Formula & System & Method & Remark & Segregation energy of the defect from the NiAl lattice interior (negative = trapped at the boundary) [eV] \\
\hline
diffusion of the Ni vacancy along the Σ5 (210)[001] symmetric tilt grain boundary in CsCl-type NiAl & - & r2SCAN & not checked against measurements & -0.04 \\
diffusion of the Ni vacancy along the coincidence interface of NiAl(110) with bcc Ta(110) & 2:3 coincidence cell, rotation angle 0°, Ta strained by 0.1% and 0.1% & PBEsol & the same calculation in r2SCAN missed its lab check; an idealized interface & 0.02 \\